hexagonal GaTa$_{4}$C$_{2}$P in P$\bar{6}$m2, no. 187
functional: r2SCAN
reflectance at 450 nm: 48 %
reflectance at 550 nm: 45 %
reflectance at 633 nm: 49 %
reflectance at 650 nm: 49 %

monoclinic HgNaCsCl$_{4}$ in P2$_{1}$/m, no. 11
functional: r2SCAN+rVV10
zz component of the Cs electric-field-gradient tensor in its principal axis system: -3.73 ×10²¹ V/m²
η$_{Q}$(Cs): 0.18
absolute value of the nuclear quadrupole coupling constant of cesium: 0.310 MHz
highest pure quadrupole resonance frequency of cesium: 0.066 MHz
zz component of the Na electric-field-gradient tensor in its principal axis system: 0.72 ×10²¹ V/m²
η$_{Q}$(Na): 0.51